Compound & Space group & Case & Method & Remark & Result \\
\hline
rhombohedral Au₃Ag₂Sn & R32 & - & PBEsol & without LO-TO splitting & highest zone-center phonon frequency 152 cm⁻¹ \\
trigonal LuInW₂O₈ & P3̄m1 & - & PBEsol & doubtful & mean electron effective mass 1.51 electron masses \\
orthorhombic Ni₂CuAl₃ & Cmmm & at 10 GPa & PBEsol & without LO-TO splitting & highest zone-center phonon frequency 380 cm⁻¹ \\
Cd3In3P3Se2S & Cm & at 1.5 GPa & PBEsol & - & calculated smallest direct gap 0.635 eV \\